Simulation summary

Crystal  Symmetry  System  Method  Remark  Result
GaSn2Sb  I-42d  -  optB88-vdW  -  theoretical VBM–CBM gap 0.00 eV
monoclinic Sr₆Te₄SSe  C2/m  -  BEEF-vdW  doubtful: it includes the strain energy of another functional's geometry  alloy formation enthalpy from the C2/m parent compounds Sr₆S₅Se and Sr₆Te₅Se 23.28 meV/atom
trigonal Zn₂SeTe  P3m1  substitutional Sb impurity at the Te site (Sb_Te) (site 3 of 4), 1 of 12 replaced  DFT-r2SCAN  doubtful: the moment doesn't fit the electron count, so bands are partly filled on this k-mesh  net magnetic moment of the simulation cell (spin only) 0.552 μ_B; largest on-site spin moment 0.088 μ_B
trigonal Ru₃Co₂Ni  P3m1  -  DFT-PBEsol  -  ΔEf 0.10 eV/atom
HfGe2  P3212  Ta substituting for Hf, 1 in 9  WC  -  DOS within ~0.4 eV of EF 0.344 states/eV per atom
orthorhombic Ni₆AuIn₃Sn₂  Pmm2  substitutional Ga impurity at the Sn site (Ga_Sn) (site 1 of 2), 1 of 4 replaced  r2SCAN+SOC  doubtful: it includes the strain energy of another functional's geometry  substitution energy -0.12 eV
orthorhombic IrRh₃  Pmmm  (110) facet, slab thickness = 10.9 Å  HSEsol+SOC  doubtful: it includes the strain energy of another functional's geometry  surface energy σ 2.65 J m⁻²
MgYbGa4  P-6m2  Sr substituting for Yb, 1 in 6  HSEsol  doubtful  DOS within ~0.4 eV of EF 0.167 states/eV per atom
orthorhombic NbCo₆Al₅  Cmmm  -  SevenNet-l3i5 (machine-learned potential)  without LO-TO splitting  highest Γ-point phonon frequency 341 cm-1
trigonal Ta₅Mo  P3̄m1  -  EAM (force field)  -  modulus of rigidity (Hill average) 75.12 GPa; isotropic Young's modulus in the Voigt–Reuss–Hill (VRH) scheme 200.6 GPa; elastic stiffness constant C11 312.4 GPa; elastic stiffness constant C12 154.6 GPa; elastic stiffness constant C13 142.2 GPa; elastic stiffness constant C33 321.6 GPa
trigonal Nb₄V₂Mo₃  P3̄m1  (112̄0) facet, slab thickness = 9.0 Å  DFT-HSE06  -  electron work function 4.61 eV
tetragonal AgZn₄  I4/m  (110) facet, slab thickness = 8.7 Å  r2SCAN+D3(BJ)-ATM  -  electron work function 4.23 eV